Simulation summary

With PBE, we obtain for the (10-10) hexagonal GaSe surface [P6_3/mmc, #194] (slab thickness = 13.0 Å) a mean distance to the nearest neighbour of 2.718 Å, a distance between the film's outermost nuclei of 12.01 Å and a shortest distance between two atoms of 2.660 Å.
Calculations on a 2D form of rhombohedral PbCdTe2 [R3m, #160] (2 ML) with PBE+D3(BJ) yield a mean distance to the nearest neighbour of 2.886 Å, a height between the outermost atoms of 13.75 Å and a mean spacing of the layers of 8.381 Å.
With PBEsol, we obtain for the (100) tetragonal Sr2MgWO6 surface (slab thickness = 8.3 Å) a mean distance to the nearest neighbour of 1.985 Å, a distance between the film's outermost nuclei of 7.762 Å and a shortest distance between two atoms of 1.808 Å.
With PBEsol, we obtain for the (100) surface of TiVO4 [Cmmm] (12.9 Å film) a mean distance to the nearest neighbour of 1.835 Å, a distance between the film's outermost nuclei of 12.56 Å and a shortest distance between two atoms of 1.738 Å.
Calculations on the (010) monoclinic ordered Sn0.5Ge0.5O2 surface [P2_1/c, #14] (slab thickness = 5.0 Å) with PBE yield a mean distance to the nearest neighbour of 1.860 Å, a distance between the film's outermost nuclei of 4.399 Å and a shortest distance between two atoms of 1.786 Å.
With rev-vdW-DF2, we obtain for a 2D form of monoclinic ordered Sn0.5Ge0.5S0.5Se0.5 [P2_1/m, #11] (2 ML) a mean distance to the nearest neighbour of 2.556 Å, a height between the outermost atoms of 19.52 Å and a mean spacing of the layers of 11.30 Å.
With PBEsol, we obtain for the (001) beta-SnTe surface (slab thickness = 18.9 Å) a mean distance to the nearest neighbour of 3.000 Å, a distance between the film's outermost nuclei of 15.73 Å and a shortest distance between two atoms of 2.953 Å.
Calculations on the (11-20) surface of In5P2As3 [R3m] (8.6 Å film) with PBE yield a mean distance to the nearest neighbour of 2.599 Å, a distance between the film's outermost nuclei of 7.178 Å and a shortest distance between two atoms of 2.548 Å.